First-principles data

## Cu₂SeS in P4̄m2, #115
r2SCAN+rVV10 results
density: 5.38 g/cm³
energy above competing phases: 18 meV/atom
cohesive energy: 3.74 eV/atom
states at Fermi level: 0.80 per eV per atom

## NbTi in Cmmm, #65
DFT-r2SCAN results
density: 6.57 g/cm³
energy above competing phases: 47 meV/atom
states at Fermi level: 1.23 per eV per atom